At the DFT-LDA level, an Al dopant on a B site in hexagonal magnesium diboride (1 in 16) shows a substitutional energy of 2.72 eV.

At the GGA-PBE level, an As dopant on a S site in a sheet of GaInSSe (1 in 9) (remark: doubtful) shows a substitutional energy of 1.47 eV.

At the SevenNet-l3i5 (machine-learned potential) level, a Ga dopant on an Al site in Al2BiNi12Sb (Fmm2, no. 42) (1 in 4) shows a substitutional energy of 0.51 eV.

At the GGA-PBE level, a Bi dopant on a Se site in BeCdSeTe (P3m1, no. 156) (1 in 9) shows a substitutional energy of 2.88 eV.

According to GGA-PBEsol, a S dopant on a Sb site (site 6 of 6) in AlGa3In2Sb6 (P3m1, no. 156) (1 in 18) has a substitutional energy of -0.20 eV.

At the PBE+D3(BJ) level, N substituting for Se (site 1 of 2) in Pt2SSe2Te (Pm) (1 in 8) shows a substitutional energy of 3.46 eV.

According to r²SCAN, a vanadium dopant on a Sn site in Ge3Si2Sn (P3m1, no. 156) (1 in 4) (remark: doubtful: it includes the strain energy of another functional's geometry) has a substitutional energy of 1.15 eV.

At the AM05 level, an Y dopant on a Zr site in C2HfZr (R-3m, no. 166) (under +1% of biaxial strain in the (0001) plane ({111} on the underlying cubic axes), 1 in 8) (remark: doubtful: it includes the strain energy of another functional's geometry) shows a substitutional energy of 1.73 eV.

According to optB88-vdW, a Cu dopant on a Si site (next to 3 Ni and 6 Pd) in NiPdSi (P31m, no. 157) (1 in 9) (remark: doubtful: it includes the strain energy of another functional's geometry) has a substitutional energy of 1.52 eV.

According to GGA-PBEsol, a Ge dopant on a N site (next to 5 Sc and 1 Y) in N3Sc2Y (Cmcm, no. 63) (1 in 12) (remark: doubtful: it includes the strain energy of another functional's geometry) has a substitutional energy of 5.64 eV.

According to r²SCAN, an Al dopant on a Ge site (site 1 of 2) in Ge2O8SiSn (Imm2, no. 44) (1 in 6) (remark: doubtful) has a substitutional energy of -2.21 eV.

At the SevenNet-0+D3(BJ) (machine-learned potential) level, Br substituting for S in Zn2SSe (Pmn21) (1 in 8) shows a substitutional energy of 0.31 eV.

According to GGA-PBEsol, a Co dopant on a Li site in LiGaSe2 (lithium gallium selenide) (P-4m2, no. 115) (1 in 8) (remark: doubtful) has a substitutional energy of 2.83 eV.

At the GGA-PBEsol level, an As dopant on a N site in 2H-aluminum nitride (1 in 18) (remark: doubtful) shows a substitutional energy of 5.28 eV.

According to DFT-LDA, a Bi dopant on a Mg site in spinel magnesium gallate (Fd-3m, no. 227) (1 in 4) has a substitutional energy of 7.14 eV.

At the GGA-PBE level, an Al dopant on a Zn site (site 1 of 2) in MgO4Zn3 (Amm2, no. 38) (1 in 12) shows a substitutional energy of -2.75 eV.

According to PET-OMat-S (machine-learned potential), a B dopant on a Ge site (4-fold site) in Ge5N8Si (R-3m, no. 166) (1 in 10) has a substitutional energy of 1.69 eV.

According to PET-OMat-S+D3(BJ) (machine-learned potential), I substituting for Te in Mg2TeSe (P-4m2) (1 in 8) has a substitutional energy of 0.31 eV.

At the SevenNet-0 (machine-learned potential) level, Mn substituting for Fe in FeCo3B2 (Fmm2) (1 in 6) shows a substitutional energy of -0.12 eV.

At the GGA-PBE level, a Sn dopant on a Si site in orthorhombic silicon disulfide (1 in 16) (remark: doubtful: it includes the strain energy of another functional's geometry) shows a substitutional energy of 1.32 eV.

At the rev-vdW-DF2 level, an As dopant on a Se site (next to 3 Mo) in Mo2S4Se2W (P3m1, no. 156) (1 in 8) shows a substitutional energy of 1.41 eV.

According to PET-OMat-S+D3(BJ) (machine-learned potential), a Si dopant on a Hf site (site 2 of 2) in Hf3O8Zr (I-42m, no. 121) (1 in 12) has a substitutional energy of 2.98 eV.

According to PET-OMat-S (machine-learned potential), Sn substituting for Al in MoSi2-type FeAl2 (I4/mmm) (1 in 18) has a substitutional energy of 1.74 eV.

At the PBEsol+D3 level, a Ge dopant on a Si site in stishovite (silica) (P42/mnm, no. 136) (1 in 8) (remark: doubtful: it includes the strain energy of another functional's geometry) shows a substitutional energy of 3.79 eV.

According to GGA-PBE, a Sn dopant on a Ti site in Ba2NbO6Ti (P4/mmm, no. 123) (1 in 4) has a substitutional energy of 4.96 eV.

At the PET-OMat-S+D3(BJ) (machine-learned potential) level, Fe substituting for B in wurtzite BP (P63mc) (1 in 18) shows a substitutional energy of 2.37 eV.

According to optB88-vdW, a Sn dopant on an Al site in AlMg (R-3m, no. 166) (1 in 16) (remark: doubtful: it includes the strain energy of another functional's geometry) has a substitutional energy of -0.09 eV.

According to GGA-PBE, B substituting for Si (site 2 of 3) in Sn2Si3C5 (R3m) (1 in 9) (remark: doubtful: it includes the strain energy of another functional's geometry) has a substitutional energy of 2.58 eV.

According to LAK, a C dopant on a N site (site 2 of 2) in β-silicon nitride (1 in 24) (remark: doubtful: it includes the strain energy of another functional's geometry) has a substitutional energy of 3.48 eV.

According to SevenNet-0 (machine-learned potential), a Mn dopant on a Hf site in CHfMo (P3m1, no. 156) (1 in 9) has a substitutional energy of 2.00 eV.

At the PBEsol+D3 level, a Cl dopant on a Te site in Sb2Se2Te (R3m, no. 160) (under +2% of biaxial strain in the (0001) plane, 1 in 7) (remark: doubtful: it includes the strain energy of another functional's geometry) shows a substitutional energy of -0.28 eV.

According to r²SCAN, a Zn dopant on an In site in damiaoite (In2Pt) (1 in 16) has a substitutional energy of 0.47 eV.